Calculated properties

Calculations on Mg at the fcc Ir Σ9 (114)[1$\bar{1}$0] symmetric tilt GB (one solute per 1.25 nm² of boundary area) with r2SCAN (remark: not checked against measurements; the parted cell's thin grains changed as it relaxed) yield a solute segregation energy at the fracture surface, lowest-energy site of both surfaces, relative to a substitutional site in bulk Ir (negative means attraction to the surface) of -1.43 eV.
With r2SCAN, we obtain for solute P at the coherent Ir(111)/Ru(0001) heterointerface (interfacial solute density of one atom per 0.77 nm², 1:1 surface cells in coincidence at 0°, ruthenium layer strained by 0.5% and 0.5%) (remark: not checked against measurements; an idealized interface, with no sites tried inside the Ru; the conductor would break within itself first) a ΔE$_{seg}$ (free surface) for a solute moving from a bulk Ir substitutional site onto the Ir fracture surface, negative if bound of -3.57 eV.
Calculations on Mn solute at the Ir(111)∥bcc-Ta(110) CSL interface (interfacial solute density of one atom per 0.77 nm², 6:5 surface cells in coincidence at 19.5°, tantalum layer strained by 0.8% and -1.3%) with r2SCAN (remark: not checked against measurements; an idealized interface, with no sites tried inside the Ta; the conductor would break within itself first) yield a ΔE$_{seg}$ (free surface) for a solute moving from a bulk Ir substitutional site onto the Ir fracture surface, negative if bound of -0.30 eV.
Calculations on Sn at the coincidence-lattice interface between Ir(111) and Si-terminated 3C-SiC(111) (one impurity atom per 0.77 nm², near-coincidence match of 4:3 surface cells, in-plane rotation 30°, misfit accommodated by straining SiC 1.9% and 1.9%) with r2SCAN (remark: not checked against measurements; an idealized interface, with no sites tried inside the SiC; the conductor would break within itself first; includes a transfer of charge that parted faces wouldn't have) yield a ΔE$_{seg}$ (free surface) for a solute moving from a bulk Ir substitutional site onto the SiC fracture surface, negative if bound of -1.90 eV.